Computed values

Within r²SCAN+rVV10, MgSc2GeP4 (Pc) is found to have a volume of 20.3 Å^3/atom.

Within r²SCAN+rVV10, ordered NiTe0.5S0.5 (P-6m2) is found to have a volume of 16.5 Å^3/atom.

Mo2O3 (P4/mbm) was studied in DFT (r2SCAN), where its volume equals 13.4 Å^3/atom.

Within DFT (r2SCAN), BeFe5B2 (I4/mcm) is found to have a volume of 9.3 Å^3/atom.